{"formula": "KHg", "sg": "P-1", "xc": "r²SCAN", "calculated band gap [eV]": 0.0, "experimental value": "band gap 0 eV (a metal, no gap)"}